Calculated properties

Task: estimate the PBEsol+DMFT at 600 K result for triclinic Na$_{3}$Fe$_{2}$N$_{4}$ (space group P$\bar{1}$).
Answer: magnetic-ion contribution to the states at the poorer edge of the DMFT gap (0 if there is no gap or a wide band sets it) 0.0 % and average long-lived magnetic moment of the Fe atoms from DMFT 0.6 Bohr magnetons